First-principles data

LAK on r²SCAN geometries gives an In atom (bonded to 6 O; 3.33 Å from the defect) at interstitial H (charge +1; as a hydroxyl; nearest metals In at 2.4 Å, In at 2.4 Å, In at 2.8 Å, In at 2.9 Å and In at 3.3 Å) in amorphous In$_2$O$_3$ (remark: such values missed their lab check, which had only other elements; a learned potential made the glass) a quadrupole coupling C_Q of ¹¹⁵In of 181 MHz.
HSE06 on r²SCAN geometries predicts that an In atom (neighbours O at 2.05, 2.07, 2.11 and 2.31 Å; H at 1.88 Å; nearest metal Ga at 3.12 Å; 1.88 Å from the defect) at an O vacancy holding one H (charge +1; as H on metal; the missing O was bonded to 4 In; nearest metals In at 2.0 Å, In at 2.3 Å, In at 2.5 Å, In at 2.7 Å and In at 3.6 Å) in amorphous In-Ga-Zn-O (In:Ga:Zn = 2:1:1) (remark: such values missed their lab check, which had only other elements; a learned potential made the glass) has a quadrupole coupling C_Q of ¹¹⁵In of -144 MHz and a field-gradient asymmetry η of 0.71.
PBEsol ΔSCF on r²SCAN+rVV10 geometries predicts that an N atom (bonded to 2 C and Hf, and to Hf of the surface) of intact adsorbed HfCp(NMe2)3 on amorphous HfO$_2$ with 6.7 OH groups/nm² (adsorbate coverage of 0.84 per nm²) (remark: not checked against measurements; one small patch, and a learned potential made the glass; at best metastable, as a reacted form is lower; a bond of the surface opens) has a core-level N 1s binding-energy shift (relative to N bonded to 2 C and Hf in gaseous HfCp(NMe2)3) of -0.32 eV.
DFT (LDA) predicts that perovskite SrHfO$_3$ with 1 Ga and 1 Ta both substituting for Hf per 8 formula units (lowest-energy configuration found, zero stress, space group P$\bar{1}$, pseudocubic axes with a ≤ b ≤ c) (remark: not checked against measurements) has a lattice constant a of 4.001 Å, a lattice constant b of 4.004 Å, a lattice constant c of 4.010 Å, a volume per formula unit of 64.26 Å³, a mean bond angle at the anions that join octahedra of 158.0 degrees and a largest deviation of a cell angle from 90° of 0.2 degrees.
harmonic transition-state theory on RPBE//rev-vdW-DF2 predicts that the elementary step cyclo[CH(SiH$_3$)CHCHCHCH]* → C5H5* + SiH$_3$* on hexagonal MoSi$_2$(10$\bar{1}$1) (Si termination) (remark: the surface itself rearranges) has a log10 of the forward rate constant in s⁻¹ (200 °C) of -6.9, a log10 of the forward rate constant in s⁻¹ (300 °C) of -3.5, a log10 of the forward rate constant in s⁻¹ (400 °C) of -1.1, a log10 of the backward rate constant in s⁻¹ (300 °C, per site at unit coverages) of -4.3 and a log10 of the reaction probability per collision from the gas (300 °C) of -20.2.
CCSD(T)//ωB97X-D3(BJ) predicts that the gas-phase DEA reaction CF$_2$Br$_2$ + e⁻ → CF$_2$Br⁻ + Br (remark: not checked against measurements) has a thermochemical threshold energy at 0 K of 0.42 eV.
rev-vdW-DF2//r²SCAN+rVV10 gives the reaction C4H9* + NH3 → C4H10 + NH2* at a full inhibitor layer of butanethiol (bound by BuSH → C4H9* + S* + ½ H2; 2.7 per nm²) on clean W(110) (1.48 nm² periodic slab model) (remark: r2SCAN+rVV10 missed its lab check on layers' densities and losses; includes a rearrangement of the surface) an activation barrier (from the adsorbed state) of 0.96 eV.
transition-state theory on optB88-vdW//r²SCAN+rVV10 predicts that RuO4 adsorbed on AlN(0001) with every outermost Al atom capped, 75% by NH$_2$ and 25% by NH$_3$ (surface cell area 1.00 nm², p = 10 Pa) (remark: not checked against measurements; the polar slab has an unscreened field) has a log10 of the equilibrium fractional coverage by the intact molecule, ignoring reactions (250 °C) of -6.7.
HSE06 on r²SCAN+rVV10 geometries gives zirconium-doped HfO$_2$ in the polar Pca2_1 phase, Zr on 50% of cation sites (zero external stress, one special quasi-random Hf$_{16}$Zr$_{16}$O$_{64}$ cell, domain-wall-free switching with interchange of the spacer and polar layers) (remark: another path to the same state is lower) a calculated band gap (at the transition state) of 6.38 eV.
RPBE at r²SCAN's lattice predicts that a complex of an O monovacancy and H at an interstitial site in ordered Hf$_{0.5}$Zr$_{0.5}$O$_2$ (space group Pc, monoclinic) (polar orthorhombic phase, Hf and Zr in alternate (001) planes, charge +1, at a 3-fold site of O, C1 symmetry, local vibrational mode: the 3rd highest of 3) (remark: the H fills the vacancy; the structure may be metastable in r2SCAN; may lie within the host's longitudinal optical band) has a harmonic wavenumber of 787 cm-1.
HSE06+D3(BJ)//r²SCAN+rVV10 predicts that a single Al atom adsorbed on clean InP(110) (without surface reaction) (remark: the same calculation in r2SCAN+rVV10 missed its lab check; may include a change of the surface itself) has a binding energy against the free atom (positive if bound) of 2.53 eV.
r²SCAN-D4//ωB97X-D3(BJ) gives the gas-phase dissociative electron attachment e⁻ + MoCl2(NCMe) → MoCl(NCMe) + Cl⁻ (NCMe: acetonitrile) (remark: not checked against measurements; a ground state's spin is unsure) a thermochemical threshold energy at 0 K of 0.78 eV.
DFT-r2SCAN predicts that an O atom (bonded to 1 In, 1 Ga and 1 Zn; 2.79 Å from the defect) at an O vacancy holding one H (charge +1; as H on metal; the missing O was bonded to 2 Ga and 2 Zn; nearest metals Ga at 1.8 Å, Ga at 1.9 Å, Zn at 2.6 Å, Zn at 3.3 Å and Zn at 3.6 Å) in a-InGaZnO$_4$ at a low density of 5.24 g/cm³ (remark: not checked against measurements; a learned potential made the glass; without the cell's charged background, about 0.2 eV higher per unit of positive charge; with the core hole its sign may differ) has an initial-state O 1s binding-energy shift (relative to its element's mean in the defect-free film) of 0.24 eV and an initial-state O 1s binding-energy shift (relative to the same atom without the defect) of 0.14 eV.
DFT-r2SCAN gives Sb-substituted SiGe (F-43m, 3.12% Sb occupancy on the Si site, 7.3×10²⁰ cm⁻³) (long-range-ordered alloy, regularly spaced neutral dopants, constrained to the pristine r2SCAN cell, no SO coupling) (remark: not checked against measurements) a dopant scattering potential for electrons (rms matrix element times cell volume, between states 0.57 Å⁻¹ apart and 0.04 eV from the band edge) of 5 eV Å³.
DFT-r2SCAN predicts that cobalt disilicide (CoSi$_2$) (space group Fm$\bar{3}$m, cubic) (CaF2-type, under uniaxial tensile stress along [221]) has a true tensile stress (at 1% tensile strain) of 2.37 GPa, a true tensile stress (at 2.5% tensile strain) of 5.90 GPa, a true tensile stress (at 5% tensile strain) of 11.1 GPa, a true tensile stress (at 7.5% tensile strain) of 14.7 GPa, a true tensile stress (at 8.8% tensile strain) of 14.9 GPa and a true tensile stress (at 10% tensile strain) of 14.5 GPa.
transition-state theory on ωB97M-V//r²SCAN+rVV10 gives the reaction C2H5* → H* + C2H4(g) (β-hydride elimination; the group's β H atom goes to the C atom that bore the alkyl) at two neighbouring top atoms (C-C2H5 and C-H) on 4H-SiC(000$\bar{1}$), otherwise H-terminated (0.98 nm² simulation cell) (remark: not checked against measurements; a lower path may exist) a log10 of the rate constant of crossing the barrier in s⁻¹ (1100 °C) of -0.9, a log10 of the rate constant of crossing the barrier in s⁻¹ (1350 °C) of 1.5 and a log10 of the rate constant of crossing the barrier in s⁻¹ (1600 °C) of 3.4.